Simulation summary

Cr2MnAl (P4mm) by r²SCAN -> field gradient Vzz (Mn) -2.44 ×10²¹ V/m², field gradient's asymmetry (Mn) 0.00, quadrupole coupling size (Mn) 19.5 MHz, highest NQR line (Mn) 5.84 MHz, field gradient Vzz (Al) -0.60 ×10²¹ V/m², field gradient's asymmetry (Al) 0.00
orthorhombic Mg2Ga (Cmcm, no. 63) by r²SCAN -> field gradient Vzz (Ga) 4.53 ×10²¹ V/m², field gradient's asymmetry (Ga) 0.08, quadrupole coupling size (Ga) 18.7 MHz, highest NQR line (Ga) 9.38 MHz
tetragonal FeCoAl2 (P4/mmm, no. 123) by r²SCAN -> field gradient Vzz (Fe) -3.49 ×10²¹ V/m², field gradient's asymmetry (Fe) 0.00, field gradient Vzz (Co) 2.96 ×10²¹ V/m², field gradient's asymmetry (Co) 0.00, quadrupole coupling size (Co) 30.0 MHz, highest NQR line (Co) 6.44 MHz
TiCuIn (Cmcm) by r²SCAN -> field gradient Vzz (Ti) 1.09 ×10²¹ V/m², field gradient's asymmetry (Ti) 0.57, quadrupole coupling size (Ti) 6.49 MHz, highest NQR line (Ti) 1.34 MHz, field gradient Vzz (Cu) 0.40 ×10²¹ V/m², field gradient's asymmetry (Cu) 0.12
tetragonal Sr2Mg3AlSn4 (P-4m2, no. 115) by r²SCAN -> field gradient Vzz (Sr) 0.76 ×10²¹ V/m², field gradient's asymmetry (Sr) 0.78, quadrupole coupling size (Sr) 5.62 MHz, highest NQR line (Sr) 0.888 MHz, field gradient Vzz (Al) -0.75 ×10²¹ V/m², field gradient's asymmetry (Al) 0.00
rhombohedral Ca3Mg2Al7 (R-3m, no. 166) by r²SCAN -> field gradient Vzz (Mg) -0.77 ×10²¹ V/m², field gradient's asymmetry (Mg) 0.00, quadrupole coupling size (Mg) 3.73 MHz, highest NQR line (Mg) 1.12 MHz
tetragonal Nb8W (I4/mmm, no. 139) by r²SCAN -> field gradient Vzz (W) -0.22 ×10²¹ V/m², field gradient's asymmetry (W) 0.00
VMo2Cr6 (C2/m) by r²SCAN -> field gradient Vzz (V) 1.29 ×10²¹ V/m², field gradient's asymmetry (V) 0.31, quadrupole coupling size (V) 1.62 MHz, highest NQR line (V) 0.343 MHz, field gradient Vzz (Mo) -1.49 ×10²¹ V/m², field gradient's asymmetry (Mo) 0.43
rhombohedral BaCu2Ag (R-3m, no. 166) by r²SCAN -> field gradient Vzz (Ba) -9.90 ×10²¹ V/m², field gradient's asymmetry (Ba) 0.00, quadrupole coupling size (Ba) 56.5 MHz, highest NQR line (Ba) 28.3 MHz, field gradient Vzz (Cu) 6.49 ×10²¹ V/m², field gradient's asymmetry (Cu) 0.00
Pt2CuGe (Cmcm) by r²SCAN -> field gradient Vzz (Cu) 1.16 ×10²¹ V/m², field gradient's asymmetry (Cu) 0.78, quadrupole coupling size (Cu) 6.15 MHz, highest NQR line (Cu) 3.37 MHz, field gradient Vzz (Ge) -5.22 ×10²¹ V/m², field gradient's asymmetry (Ge) 0.25
hexagonal YMgZn2 (P63/mmc, no. 194) by r²SCAN -> field gradient Vzz (Zn) -0.63 ×10²¹ V/m², field gradient's asymmetry (Zn) 0.00, quadrupole coupling size (Zn) 1.85 MHz, highest NQR line (Zn) 0.554 MHz
trigonal RbCoTeO6 (P312, no. 149) by r²SCAN+U -> field gradient Vzz (Rb) -6.53 ×10²¹ V/m², field gradient's asymmetry (Rb) 0.00, quadrupole coupling size (Rb) 21.1 MHz, highest NQR line (Rb) 10.5 MHz, field gradient Vzz (Co) -15.8 ×10²¹ V/m², field gradient's asymmetry (Co) 0.00